Simulation summary

titanium nickel silicide TiNi$_2$Si$_2$ [P4/nmm, No. 129], (1 0 0) slab, 3.6 Å thick | MACE-MPA-0 (machine-learned potential) | surface energy: 1.78 J/m²
Sc4RhInGa2 [R-3m] | DFT (PBEsol) | density of states within about 0.2 eV of the Fermi level: 0.521 states/eV per atom | shear modulus (Hill average): 34.18 GPa | Young's modulus (Hill average): 91.40 GPa | elastic constant C11: 150.6 GPa | elastic constant C12: 75.83 GPa | elastic constant C13: 52.34 GPa
Ni-Ga-Al compound Ni$_5$Ga$_4$Al [P4/mmm, No. 123], (1 1 0) slab, 6.1 Å thick | HSE06 hybrid DFT | calculated band gap: 0.00 eV
Ba2CuP2O8 [C2/m], (001) surface, 19.8 Å film | HISS (remark: not the ground state) | net magnetic moment: 0.08 μB per atom
delta-Al3Ni2 [P-3m1], Mg substituting for Ni, 1 in 12 | HSE12s | density of states within about 0.4 eV of the Fermi level: 0.210 states/eV per atom
Co-Ni compound Co$_2$Ni$_3$ [R$\bar{3}$m, No. 166], (10$\bar{1}$1) slab, 8.4 Å thick | r2SCAN+rVV10 | work function: 4.66 eV
barium ruthenium copper oxide Ba$_3$RuCu$_2$O$_9$ [P$\bar{3}$m1, No. 164], neutral missing Ba atom (site 1 of 2), 30-atom simulation cell, with respect to the elemental phases | r2SCAN meta-GGA | formation energy: 9.22 eV
tin zinc sulfide SnZnS$_2$ [P6$_3$mc, No. 186] | rVV10 | bulk modulus: 40 GPa
Ti-Mn-Ir-Al compound TiMn$_3$Ir$_2$Al$_2$ [P$\bar{4}$m2, No. 115], substitutional Co on the Mn site (14-fold site), substituted fraction x = 1/12 | DFT (PBEsol) (remark: doubtful) | lattice constant a: 4.164 Å | lattice constant c: 5.900 Å | mean distance from the doped site to its 14 nearest neighbours: 2.721 Å | change in volume per atom: -0.317 %
Mn-Al compound Mn$_2$Al [I4/mmm, No. 139], (1 1 0) slab, 9.7 Å thick | DFT (PBEsol) | calculated band gap: 0.00 eV
titanium vanadium nitride Ti$_3$V$_2$N$_4$ [C2/m, No. 12] | BEEF-vdW (remark: doubtful: it includes the strain energy of another functional's geometry) | formation energy: -1.37 eV per atom
rubidium potassium lead iodide RbKPb$_2$I$_6$ [R3, No. 146], substitutional Se on the I site (site 1 of 2), substituted fraction x = 1/18 | CAM-B3LYP (remark: doubtful) | calculated widest gap near the Fermi level: 3.646 eV | net spin moment of the cell: 1 μB
TaNbW2S8 [P3m1], neutral Li interstitial, 36-atom cell, from the pure elements | rVV10 | formation energy: -1.10 eV
Sc-Hf-Pd compound Sc$_4$HfPd$_5$ [P4/mmm, No. 123] | PET-OMat-S (machine-learned potential) | bulk modulus: 111 GPa
nickel tantalum fluoride NiTa$_2$F$_{12}$ [P$\bar{1}$, No. 2] | HSE06 hybrid DFT | net magnetic moment: 0.13 μB per atom
Mn-Ni compound MnNi$_5$ [P$\bar{6}$2m, No. 189] | HSE06 hybrid DFT | density of states within about 0.2 eV of the Fermi level: 0.339 states/eV per atom | spin polarisation near the Fermi level: -37.70 % | largest spin moment on one atom: 3.962 μB
rubidium lithium chloride RbLiCl$_2$ [Cmcm, No. 63], (1 0 0) slab, 8.2 Å thick | HSE06 hybrid DFT | electron affinity: 1.46 eV
Ca-Pd-Zn compound CaPd$_4$Zn$_2$ [I4/mmm, No. 139] | DFT (PBEsol) | volume: 16.1 Å³ per atom
HfZr$_3$S$_4$Se$_4$ [P1, No. 1], neutral missing Se atom (site 4 of 4), cell size N$_{atoms}$ = 24 | r2SCAN+D3(BJ) | mean outward shift of the defect site's first shell of neighbours: 0.044 Å | largest shift of a host atom: 0.086 Å
HfZrIr2Sb2 [P-42m] | HSE12s+SOC | energy of mixing from HfIrSb and ZrIrSb in the P-42m structure: -7.670 meV/atom
Y-Rh-Sn compound YRh$_2$Sn [P6$_3$/mmc, No. 194], (10$\bar{1}$0) slab, 3.8 Å thick | AM05 | work function: 3.10 eV
Y3Sc4InN8 [P-4m2] | r2SCAN meta-GGA | calculated widest gap near the Fermi level: 0.725 eV | calculated gap between filled and empty levels: 0.725 eV
zirconium tin platinum sulfide ZrSnPtS$_6$ [Cm, No. 8], 2D form, 1 ML | r2SCAN+rVV10 | calculated smallest direct gap: 1.794 eV
molybdenum phosphide MoP$_2$ [Cmc2$_1$, No. 36], substitutional Y on the Mo site, substituted fraction x = 1/12 | SG4 (remark: doubtful: it includes the strain energy of another functional's geometry) | substitution energy: 1.30 eV